Computed values

PBE0-D3(BJ)//ωB97X-D3(BJ) run on gas-phase ion-pair formation e⁻ + SiF3(NHtBu) → SiF2(NHtBu)⁺ + F⁻ + e⁻ (remark: not checked against measurements) finished: thermochemical threshold energy at 0 K = 10.63 eV
ωB97M-V/SMD//B3LYP-D4 run on second transition state in the aqueous cleavage of the Si-N bond of Si(NHSiH3)(NH2)2-NH2 (a cluster model of silicon nitride) by HF with H3O⁺, 3 further explicit waters, etchant at 1 mol/L, its parts already together, associative path; at this point: 2 H transfers finished: Si-N Wiberg bond order (bond to the leaving group) = 0.87, intrinsic atomic orbital charge on the central Si = 1.73 e, intrinsic atomic orbital charge on the leaving N = -1.02 e
scalar-relativistic Hartree-Fock run on an isolated pair of neutral Ga and Sr atoms, lowest electronic state found, relative to the separate atoms (remark: not checked against measurements) finished: interaction energy (1.2 Å apart) = 66.16 eV, interaction energy (1.3 Å apart) = 46.05 eV, interaction energy (1.4 Å apart) = 32.45 eV, interaction energy (1.5 Å apart) = 23.17 eV, interaction energy (1.6 Å apart) = 16.76 eV, interaction energy (1.8 Å apart) = 9.013 eV
rev-vdW-DF2//r²SCAN+rVV10 run on bare W(110), full inhibitor layer of benzenethiol (bound by PhSH → C6H5* + S* + ½ H2), 1.48 nm² cell, 2.0 molecules per nm² (remark: r2SCAN+rVV10 missed its lab check on layers' densities and losses; the first product reacted further; this form may be reached only by further steps) finished: mean reaction energy per molecule = -5.13 eV, reaction energy of putting back the most weakly held molecule = -4.55 eV
rev-vdW-DF2 run on F-precovered Mo(110) (7.1 F per nm²) with adsorbed BH3, 1.12 nm² cell (remark: the layer rearranges into a higher form than its reference, and a lower one may exist) finished: shortest bond from adsorbate B to surface Mo = 2.30 Å, shortest bond from adsorbate H to surface Mo = 1.96 Å, longest B-H bond length within the adsorbate = 1.29 Å
LAK ΔSCF on r²SCAN geometries run on amorphous In-Ga-Zn oxide (In:Ga:Zn = 5:1:6), O atom (neighbours Zn at 1.93 Å (which has 4 O), In at 2.07 Å (5 O), In at 2.12 Å (5 O)), defect-free, quenched sample 4 (remark: not checked against measurements; a learned potential made the glass) finished: core-level O 1s binding-energy shift (relative to its element's mean in the defect-free film) = -0.10 eV
HSE06 ΔSCF on r²SCAN+rVV10 geometries run on (2×1)-reconstructed Si(100) surface with each dimer atom capped by one Cl, O atom (in Cl2MoO2; bonded to Mo, and to Si of the surface) of reacted MoO2Cl2 (turned into Cl3MoO2 (with Cl from the slab, on Si)), coverage 0.85 per nm² (remark: not checked against measurements; other products may be lower; less sure, as electrons probably drifted into a level that the hole pulls down) finished: core-level O 1s binding-energy shift (relative to O bonded to Mo in gaseous MoO2Cl2) = -1.73 eV
rev-vdW-DF2 run on pyrrole adsorbed on bare cubic TaN(100), distorted, coverage 0.65 per nm², intact (remark: the same calculation in r2SCAN+rVV10 missed its lab check; the thin slab distorts; the surface is metastable, as it has a lower form) finished: adsorption energy (negative if bound) = -1.75 eV
DD-RSH-CAM run on cubic diamond (C), Ru on a lattice site (remark: less sure for a partly filled d or f shell) finished: transition level above valence band (+1/0) = 0.28 eV, transition level below conduction band (+1/0) = 5.28 eV, transition level above valence band (0/-1) = 5.10 eV, transition level below conduction band (0/-1) = 0.46 eV
rev-vdW-DF2 on r²SCAN+rVV10 geometries run on amorphous SiCN:H with a hydrogen content of 39 at.% (simulation cell Si36N22C28H54), reaction Si-C + H2 → Si-H + H-C of one molecule with one Si-C bond, at one 1.92 Å bond picked as typical, with the attacked Si bonded to 2 N and 2 C, and the leaving C to 4 Si at angles of 98°, 106° and 108° to the bond (remark: barely checked against measurements; the glass is a bond-switching model; other bonds change too; probably about 0.2 eV too low, to judge by coupled cluster on molecules) finished: transition-state energy (relative to the free gas and the empty glass) = 3.42 eV, activation barrier (from the molecule's lowest state beside the bond) = 3.56 eV
PBEsol + Boltzmann transport with a constant mean free path run on LaIrSi3 (I4mm, #107), r2SCAN structure (remark: not checked against measurements) finished: transverse orbital magnetoresistance Δρ/ρ (averaged over three axes, with field times mean free path at 100 T nm) = 0.93 %, transverse orbital magnetoresistance Δρ/ρ (averaged over three axes, with field times mean free path at 1000 T nm) = 32 %, longitudinal orbital magnetoresistance Δρ/ρ (averaged over three axes, with field times mean free path at 100 T nm) = 0.37 %, longitudinal orbital magnetoresistance Δρ/ρ (averaged over three axes, with field times mean free path at 1000 T nm) = 11 %
HSE06 run on 4H-SiC, W incorporated on the Si sublattice, in its lowest form at each charge (remark: not checked against measurements) finished: relaxation volume (charge 0) = 7.8 Å³, slope of the formation energy with tensile biaxial strain in the (001) plane (charge 0) = -249 meV/%, slope of the formation energy with tensile strain under uniaxial stress along [100] (charge 0) = -98 meV/%
r²SCAN+rVV10//rev-vdW-DF2 run on elementary step Ru(CH2CHCHCH2)(CO)3* + O* → Ru(CH2CHCHCH)(CO)3* + OH* on Ru(0001) (remark: the same calculation in rev-vdW-DF2 missed its lab check; a much lower path may exist) finished: activation barrier from the separately adsorbed reactants = 2.83 eV
HSE06 run on theta-Al2O3 (C2/m), F on O's site next to interstitial H, in its lowest form at each charge (remark: a charge isn't stable at this strain; not checked against measurements) finished: transition level above the valence band top at a hydrostatic volume change of +1.5% (0/-2) = 6.499 eV
harmonic transition-state theory on RPBE//rev-vdW-DF2 run on elementary step RhCl3* + Al* → RhCl2* + AlCl* on Rh(111) (remark: a lower minimum than the products' lies just after the saddle; no saddle, as the path falls straight to the products) finished: log10 of the backward rate constant in s⁻¹ (300 °C, per site at unit coverages) = 1.7
r²SCAN+rVV10 run on AlN (wurtzite), Mg content 8.33% and Hf content 8.33% of cation sites, (0001) film at +2% biaxial strain, one quasi-random Al40Mg4Hf4N48 cell finished: mean Bader charge of Al = 2.49 e, mean Bader charge of Mg = 1.70 e, mean Bader charge of Hf = 2.34 e, mean Bader charge of N = -2.42 e